DFT results

Compound & Space group & System & Functional & Result \\
\hline
KBaGdWO$_{6}$ & F-43m & (110) facet & r2SCAN & surface formation energy 1.2 J/m^2 \\
ilmenite-type magnesium metastannate & R-3 & - & r²SCANh & net magnetization 0.0 μB per atom \\